Calculated properties

When Li on Zn's site next to N on O's site in InGaZnO4 (P2/m) (with its cations ordered, on the O site with 2 Ga + 2 Zn neighbours at a mean 2.03 Å, net spin 0 μB at charge 0 and 1 μB at charge -1, in a metastable form at charge 0) is calculated with DFT (r2SCAN) (remark: one charge is never the lowest (negative U); a lower electronic state was found; one charge would lose its carrier to a band), the ΔQ (0/-1) is 1.41 amu^½ Å and the ΔR_max between charge states 0 and -1 is 0.08 angstrom.

We ran hybrid DFT (HSE06) on As replacing In (As_In) in cubic InP (F-43m) (μ_tot(q = +2) = 0 μB, μ_tot(q = +1) = 1 μB) and found that its ΔQ (+2/+1) is 1.86 amu^½ Å and its ΔR_max between charge states +2 and +1 is 0.10 angstrom.